DFT results

[DFT-r2SCAN] MnSe in R-3m, #166, ε_biax = +2% in the (0001) plane (remark: doubtful: it includes the strain energy of another functional's geometry): E(ε) − E(0) = 4.334 meV/atom
[MACE-MPA-0 (machine-learned potential)] CoNi₃GeSi₃ in Pm, #6, (010)-plane biaxial strain: +3%, cell clamped out of plane: E(ε) − E(0) = 22.06 meV/atom, average in-plane normal stress (+ tensile, − compressive) = 8.839 GPa
[GFN1-xTB (tight binding)] Ti₄CN₃ in C2/m, #12, ε_biax = +1% in the (010) plane: E(ε) − E(0) = 2.623 meV/atom, average in-plane normal stress (+ tensile, − compressive) = 4.145 GPa
[DFT-PBEsol] ScZnInO₄ in R3m, #160, ε_biax = +2% in the (0001) plane: E(ε) − E(0) = 9.076 meV/atom, average in-plane normal stress (+ tensile, − compressive) = 5.737 GPa
[Stillinger-Weber (force field)] ordered W₀.₅Mo₀.₅Se₁.₅Te₀.₅, isolated sheet, uniaxial Δa/a0 = +1.5%, with a the shortest lattice vector: E(ε) − E(0) = 2.381 meV/atom, uniaxial stress (tension positive) = 1.549 N/m
[MACE-MPA-0 (machine-learned potential)] cubic perovskite SrCoO₃, ε_biax = -3% in the (001) plane: E(ε) − E(0) = 6.910 meV/atom, average in-plane normal stress (+ tensile, − compressive) = -3.796 GPa
[DFT-PBE] ordered Sn₀.₅Ge₀.₅Te in C2/m, #12, ε_biax = +0.75% in the (100) plane: E(ε) − E(0) = 0.650 meV/atom, average in-plane normal stress (+ tensile, − compressive) = 0.453 GPa
[MACE-MPA-0 (machine-learned potential)] TaNbRu5Co in Immm, +3% uniaxial strain along [100], other dimensions held: E(ε) − E(0) = 15.08 meV/atom, uniaxial stress σ (positive in tension) = 10.61 GPa
[SevenNet-l3i5+D3(BJ) (machine-learned potential)] InGaSSe in Pm, -0.75% uniaxial strain along [100]: E(ε) − E(0) = 0.256 meV/atom, uniaxial stress σ (positive in tension) = -0.425 GPa
[PET-OMAD-S (machine-learned potential)] ordered Sn₀.₃Ge₀.₃Si₀.₄ in Imm2, #44, ε_biax = +2.4% in the (100) plane: E(ε) − E(0) = 10.55 meV/atom, average in-plane normal stress (+ tensile, − compressive) = 2.805 GPa
[PET-OMAD-S (machine-learned potential)] KCu₄As₂ in R-3m, #166, ε_biax = +1.5% in the (0001) plane: E(ε) − E(0) = 4.494 meV/atom, average in-plane normal stress (+ tensile, − compressive) = 2.663 GPa
[MEAM (force field)] Co₂Pd in P-3m1, #164, ε_biax = -1.5% in the (0001) plane: E(ε) − E(0) = 6.504 meV/atom, average in-plane normal stress (+ tensile, − compressive) = -5.793 GPa